An atomically thin sheet of orthorhombic AlGaSe3 [No. 36] (layer number N = 1) was studied in HSE06+D3, where its electron affinity (EA) equals 3.76 eV.
Within HSE06, monoclinic VNiO4 (001) [No. 12] (film thickness 18.0 Å) (remark: doubtful) is found to have an electron affinity (EA) of 6.76 eV.
Within r2SCAN, rhombohedral Pb5S3Te2 (010) [No. 166] (film thickness 4.3 Å) is found to have an electron affinity (EA) of 3.14 eV.
Within r2SCAN, orthorhombic BaSrCdPBi (110) [No. 36] (film thickness 13.3 Å) is found to have an electron affinity (EA) of 2.01 eV.
tetragonal HgBaAsF (100) [No. 129] (film thickness 4.4 Å) was studied in PBEsol, where its electron affinity (EA) equals 3.22 eV.
An atomically thin sheet of rhombohedral Pb2BaC2O6F2 [No. 166] (layer number N = 1) was studied in PBEsol, where its electron affinity (EA) equals 1.31 eV.
Within r2SCAN, monoclinic TlBeCl3 (001) [No. 12] (film thickness 10.5 Å) is found to have an electron affinity (EA) of 2.59 eV.
Within HSE06, trigonal InCdRbCl6 (11-20) [No. 149] (film thickness 13.3 Å) is found to have an electron affinity (EA) of 3.66 eV.
Within TM, monoclinic Ag2Cr2SbS6 (010) [No. 12] (film thickness 16.1 Å) is found to have an electron affinity (EA) of 4.46 eV.
orthorhombic Ga5P2Sb3 (100) [No. 44] (film thickness 8.3 Å) was studied in PBEsol, where its electron affinity (EA) equals 4.07 eV.
The (001) surface of In2O3 [C2/m] (6.6 Å film) was studied in r2SCAN, where its electron affinity (EA) equals 5.45 eV. As measured, In2O3 (Ia-3) has an electron affinity of 4.5 eV.
Within HSE12s+SOC, rhombohedral HgCaBr2 (11-20) [No. 166] (film thickness 6.2 Å) is found to have an electron affinity (EA) of 2.12 eV.